Calculated properties

Task: estimate the HSE06 result for a Ga–Te defect pair (Ga_Si–Te_Si) in diamond cubic Si (charge 0, spin 1/2, about C3v symmetry, nucleus: Te with 3 Si at 2.61 to 2.62 Å and 1 Ga at 2.72 Å, part of the defect, 2.61 Å from the atom with the most spin) (remark: the cell is far too small for this state; sensitive to the k-mesh; the isotropic part lacks core polarization; in a test radical the isotropic part was over 25% off the all-electron value).
Answer: A_iso(¹²⁵Te) -2310 MHz and anisotropic ¹²⁵Te hyperfine constant b (A∥ = a + 2b) -29.1 MHz

Q: What does PBEsol ΔSCF on r2SCAN+rVV10 geometries give for a surface Hf atom (bonded to 6 O, and to N of the adsorbate; 1.8 Å below the adsorbate-free surface's top heavy atom) beside intact adsorbed tBuNH2 on hydroxylated monoclinic HfO2 (-111) facet with 2.3 terminal OH and 2.3 μ-OH groups per nm² (adsorption density 0.76 nm⁻²) (remark: its lab check passed, but had no case like this; its calibration, in a metal, may not carry over; less sure for a transition metal in a compound)?
A: The Hf 4f7/2 binding energy (referenced to the vacuum level of the adsorbate-free surface, calibrated to one measured line) is 21.09 eV.

Task: estimate the r2SCAN on HSE06 geometries result for an Al–Y defect pair (Al_Zr–Y_Zr) in ordered Hf0.5Zr0.5O2 [Pc] (polar orthorhombic phase, Hf and Zr in alternate (001) planes, charge -1, spin 1/2, about C1 symmetry, nucleus: O with 1 Al at 1.91 Å, 1 Hf at 2.30 Å and 1 Y at 2.58 Å, with the most spin) (remark: this charge is never the stable one; in a test radical the isotropic part was over 25% off the all-electron value).
Answer: ¹⁷O isotropic hyperfine coupling constant -90.0 MHz and electron–nuclear dipolar coupling constant T for ¹⁷O (A∥ = A_iso + 2T) -105 MHz

Task: estimate the collision-limit rate theory on PW6B95-D3(BJ)//ωB97X-D3(BJ) result for the gas-phase conversion of GaF3 to Ga(OOH)F2 via protonolysis by H2O2 with release of HF (remark: the same calculation in ωB97M-V missed its lab check on rates; no saddle was found, and the real rate may be far lower).
Answer: upper-bound log₁₀[k∞(100 °C)/(cm³ molec⁻¹ s⁻¹)] -13.1, upper-bound log₁₀[k∞(200 °C)/(cm³ molec⁻¹ s⁻¹)] -12.4, upper-bound log₁₀[k∞(300 °C)/(cm³ molec⁻¹ s⁻¹)] -11.8 and upper-bound log₁₀[k∞(400 °C)/(cm³ molec⁻¹ s⁻¹)] -11.4

Q: What does r²SCAN give for an added Mg atom (bonded to 5 O at 1.99 to 2.19 Å; 3.2 Å into the monoclinic ZrO2(010) from the electrode's outer plane) at Mg on Zr's site (3.2 Å into the monoclinic ZrO2(010) from the electrode's outer plane) in a stack of (010)-oriented monoclinic ZrO2 between two (001)-oriented TiN electrodes with O added at an areal density of 5.5 nm⁻² (remark: one small model of the interface; includes a wider rearrangement of the stack)?
A: The Bader partial charge q of magnesium (ground state) is 1.77 e and the electron gain on the core-hole atom in bands within about 1 eV of the Fermi level is 0.00.

Task: estimate the ωB97M-V/SMD//B3LYP-D4 result for the aqueous oxidation of the In-As bond of In(OH)2(H2O)-AsH2 (a cluster model of InAs) by H2O2 (6 further explicit waters, etchant at 1 mol/L, multistep oxidation) (remark: this method missed its lab check; includes the metal's uptake of water; the metal may hold too few waters).
Answer: Gibbs free energy of association of the separated reactants into the reactant complex at 25 °C -25.7 kJ mol⁻¹, Gibbs free energy of the first transition state (In-O bond formation and 2 H transfers) relative to the separated reactants at 25 °C 14.7 kJ mol⁻¹, Gibbs free energy of the intermediate (bond intact, new non-water ligand on the metal) relative to the separated reactants at 25 °C -16.3 kJ mol⁻¹ and ΔGPC relative to isolated reactants (T = 25 °C) -288.2 kJ mol⁻¹

Q: What does r2SCAN+rVV10//rev-vdW-DF2 give for the formation of Ir(CH2CHCH2)2* and CH2CHCH2* from Ir(CH2CHCH2)3* on the (111) facet of Ir already carrying 1.9 CH2CHCH2* per nm² (simulation cell of 1.61 nm² in the surface plane) (remark: the same calculation in rev-vdW-DF2 missed its lab check on clean surfaces' barriers)?
A: The activation barrier relative to the adsorbed reactant is 0.65 eV.

Q: What does r2SCAN+rVV10 give for an orthorhombic (Pca2_1) Hf0.5Zr0.5O2(001) ferroelectric capacitor with Pt(111) electrodes at zero bias (thickness = 8 cation planes, ordered alloy configuration, misfit strain applied to the fcc Pt electrodes, abrupt interfaces and a single domain assumed, polarization w.r.t. nonpolar cubic fluorite) (remark: this method missed its lab check; the electrode is strained by up to 5.7%; an electrode reconstructed; includes any change in the interface's bonding)?
A: The change in electron barrier height on polarisation reversal (pointing away from the electrode minus towards it) is -0.40 eV and the effective electrode screening length (λ_eff) is -0.029 Å.

Q: What does r2SCAN-D4//ωB97X-D3(BJ) give for the gas-phase dissociative ionization e⁻ + Ti(C5Me5)H3 → Ti(C5Me5)H2 + H⁺ + 2 e⁻ (remark: not checked against measurements)?
A: The thermochemical threshold at 0 K is 16.17 eV.

Q: What does ωB97X-D3(BJ) give for the transition state of the gas-phase ligand exchange Ni(acac)2 + SiCl4 → Ni(acac)Cl + SiCl3OC(CH3)(CHC(CH3)(O)) (triplet path, step 1 of 2; acac: acetylacetonate)?
A: The absolute frequency of the imaginary mode is 94 cm^-1, the net Hirshfeld charge on the first reactant moiety is 0.02 e and the net spin population on the first reactant fragment is 1.96.

Q: What does HSE06-D3(BJ)//r2SCAN+rVV10 give for the ligand transfer F* + TaCl5 → Cl* + TaFCl4, which hands Cl to a top Al atom (originally bonded to 3 O and 3 F) on (0001) surface of fluorinated α-Al2O3, 15.3 F atoms/nm² (lateral cell area of 1.37 nm²) (remark: not checked against measurements)?
A: The ΔE_ads before reaction (negative if bound) is -0.55 eV and the ΔEr between separated reactants and separated products, surface in its lowest-lying structure found is 0.76 eV.

Task: estimate the PBEsol ΔSCF on r2SCAN+rVV10 geometries result for a Xe atom (no bond to the surface) of reacted XeF2 (split into Xe (with no bond to the surface) and 2 × F (on Ge)) on H/Ge(100)-(2×1) (1 ML, one H per dimer atom) (adsorption density 0.78 nm⁻²) (remark: its lab check passed, but had no case like this; other products may be lower).
Answer: Xe 3d5/2 binding energy (referenced to the vacuum level of the adsorbate-free surface, calibrated to one measured line) 675.00 eV